Ga2Al2ScN5 in I-4m2, -0.5% equibiaxial strain in (001) by HSE06 -> volume 11.5 Å3/atom
Bi2Au2AgK2Fr in C2/m by r²SCAN0 -> theoretical bandgap energy 1.98 eV